DFT results

TlPbF3 (R3m) was studied in HSE06, where its assured p-type complexity factor at the HSE06 level equals 1.1, its assured m*_DOS,h (HSE06) equals 1.99 mₑ, its HSE06 Fermi surface complexity factor for electrons equals 3, its m_e* (HSE06, lightest direction) equals 0.76 mₑ, its largest principal electron effective mass (HSE06) equals 1.25 mₑ and its smallest HSE06-calculated vertical energy difference between the electron band and the next band near the CB edge equals 0.51 eV.
Within HSE06, MgCd2P2 (P-3m1) is found to have an assured p-type complexity factor at the HSE06 level of 5.2, an assured m*_DOS,h (HSE06) of 1.54 mₑ, a HSE06 Fermi surface complexity factor for electrons of 6.5, a m_e* (HSE06, lightest direction) of 0.22 mₑ, a largest principal electron effective mass (HSE06) of 0.22 mₑ and a smallest HSE06-calculated vertical energy difference between the electron band and the next band near the CB edge of 0.90 eV.